reaction Ru(dmpd)2* + O* → Ru(dmpd)* + CH3C(CH2)CHC(CH2)(CH3)O* on Ru(10-15) precovered with 5.9 O per nm², 1.69 nm² cell, dmpd: 2,4-dimethylpentadienyl; optB88-vdW//rev-vdW-DF2 (remark: the same calculation in rev-vdW-DF2 missed its lab check on clean surfaces' barriers; the layer rearranges into a higher form than its reference, and a lower one may exist; the search may have missed a lower arrangement of the layer; DFT didn't follow the whole path); E_act vs. separately adsorbed reactants: 1.30 eV
reaction of adsorbed MoOF4 with adsorbed Zn to give adsorbed MoOF3 and adsorbed ZnF on Mo(110) pre-covered with 14.3 Zn atoms per nm², 1.12 nm² cell; optB88-vdW//rev-vdW-DF2 (remark: the same calculation in rev-vdW-DF2 missed its lab check on clean surfaces' barriers; the barrier may be too low, as DFT didn't follow the whole path; DFT didn't follow the whole path); E_act vs. separately adsorbed reactants: 0.06 eV
Rh(100) surface reaction H* + Al(CH3)* → CH4* + Al*; r2SCAN+rVV10//rev-vdW-DF2 (remark: the same calculation in rev-vdW-DF2 missed its lab check); E_act vs. separately adsorbed reactants: 1.48 eV
reaction Ir(hfac)* + O* → Ir* + CF3C(O)2CHC(CF3)O* on Ir(100), hfac: hexafluoroacetylacetonate; RPBE//rev-vdW-DF2 (remark: only an estimate, as no saddle converged); E_act vs. separately adsorbed reactants: 1.12 eV
reaction ZrCpCl3* + H* → ZrCl3* + CpH* on Al-terminated D023-ZrAl3(110); RPBE//rev-vdW-DF2 (remark: only an estimate, as no saddle converged); E_act vs. separately adsorbed reactants: 1.92 eV
surface reaction RuCl2(CO)3(ads) + AlCl2(ads) → RuCl(CO)3(ads) + AlCl3(ads) on Al/Ru-terminated RuAl(110); optB88-vdW//rev-vdW-DF2 (remark: the same calculation in rev-vdW-DF2 missed its lab check; the saddle has no imaginary mode on a rigid slab); E_act vs. separately adsorbed reactants: 0.24 eV